Computed values

Crystal; Symmetry; System; Theory; Remark; Isotropic ²⁹Si hyperfine coupling a [MHz]; Axial ²⁹Si hyperfine coupling b (A∥ = a + 2b) [MHz]
diamond cubic Si; Fd-3m; In on Si's site next to interstitial O, charge 0, spin 1/2, about Cs symmetry, nucleus: Si with 3 Si at 2.32 to 2.35 Å and 1 In at 2.53 Å, 3.79 Å from the atom with the most spin; r²SCAN on HSE06 geometries; the isotropic part lacks core polarization; -51.1; -15.6